Formula & Symmetry & System & Functional & Remark & Result \\
\hline
AgAuSn & F-43m & neutral Sn interstitial, 24-atom cell & AM05 & - & density of states within about 0.4 eV of the Fermi energy 0.338 states/eV per atom \\
ZrTi₃C₂ & P3̄m1, trigonal & neutral V_Zr, 36-atom supercell & hybrid DFT (HSE06) & doubtful: the average over energy may be far from the value at the Fermi level itself, and can even change the other way & density of states within about 0.4 eV of the Fermi energy 0.508 states/eV per atom \\
WMo₂S₆ & Cm, monoclinic & nanosheet, 4 monolayers & rVV10 & doubtful & electron affinity 4.7 eV \\
stannite Cu2ZnSiTe4 & I-42m & Pb substituting for Si, 1 in 5 & DFT (PBEsol) & - & substitution energy 0.2 eV \\
TiW₅AlCu & Pmm2, orthorhombic & - & DFT (r2SCAN) & - & computed band gap E_g 0.0 eV \\
IrRh(100) surface & Pmmn, orthorhombic & 12.1 Å thick film & DFT (r2SCAN) & - & avg. NN distance r_NN 2.618 Å; vertical distance between the film's topmost and bottommost nuclei 10.63 Å; minimum nearest-neighbour distance 2.552 Å \\
MnFe₃Pt₄Ni₈ & Pmm2, orthorhombic & - & DFT (r2SCAN) & - & density of states within about 0.4 eV of the Fermi energy 0.560 states/eV per atom; electron spin polarization in an energy window around E_F -49.10 %; largest atomic spin magnetic moment 3.776 μB \\
BaMgAg(100) surface & I4/mmm, tetragonal & 9.4 Å thick film & hybrid DFT (HSE06) & - & computed band gap E_g 0.0 eV \\